Calculations on CdHg2Zn2S5 [#8] with HSE06 yield an energy of mixing from Hg3Zn2S5 and Cd3Zn2S5 in the Cm structure of 0.633 meV/atom.